Computed values

Calculations on the oxidation by the HO₂⁻ anion in water of the Si-Ge bond in a Si(OSiH₃)₃-GeH₃ cluster representing SiGe with a native oxide layer (explicit solvation by 3 extra waters, 1 molar etchant, oxidation in more than one elementary step) with PBE0-D3(BJ)/SMD//B3LYP-D4 (remark: this method missed its lab check; no saddle was found, so a constrained structure stands in for it) yield a G(TS1) − G(separated reactants) for Si–O formation at 25 °C of 37.0 kJ/mol. Calculations on an ordered monolayer of the phosphonic acid C12H27O3P (R-PO(OH)2 → RPO3* + H2, R = dodecyl) on bare Ru(0001) surface (4.54 molecules per square nanometre, with 2 in the computational cell) with BEEF-vdW on rev-vdW-DF2 geometries (remark: this kind of calculation missed its lab check; such changes were mostly too negative) yield a work function change upon coating of -0.98 eV. Calculations on the N dopant at the O site of amorphous In-Ga-O with cation ratio In:Ga = 1:1 (on a host O site, original nearest neighbours Ga (1.84 Å), Ga (1.86 Å) and In (2.08 Å)) with r²SCAN (remark: a learned potential made the glass; not checked against measurements, and a related check on crystals missed; a single hole may be bound too weakly; one site in one model) yield a (+/0) thermodynamic transition level below the conduction band edge of 0.38 eV, a (0/-) thermodynamic transition level below the conduction band edge of 0.16 eV, a (+/0) thermodynamic transition level above the valence band edge of 1.22 eV and a (0/-) thermodynamic transition level above the valence band edge of 1.44 eV. With r2SCAN+rVV10, we obtain for an MFM capacitor at V = 0 (film: Pca21 Hf₀.₅Zr₀.₅O₂ (001), both electrodes: W (110)) (8 cation planes thick, ordered alloy, bcc W strained to fit the film, abrupt single-domain model, polarization counted from cubic fluorite, polarized from bottom to top, with one O moved from the film's outermost layer into the electrode at the bottom interface, one per 79 Å², neutral cell, planes counted from the interface that the polarization points away from) (remark: not checked against measurements; the moved atom left the layer that it was put in) a N(E_F) in cation plane 1 of 0.11 per eV per cation, a N(E_F) in cation plane 2 of 0.0056 per eV per cation, a N(E_F) in cation plane 3 of 0.00031 per eV per cation, a N(E_F) in cation plane 4 of 2.8e-05 per eV per cation, a N(E_F) in cation plane 5 of 4.6e-05 per eV per cation and a N(E_F) in cation plane 6 of 0.00057 per eV per cation.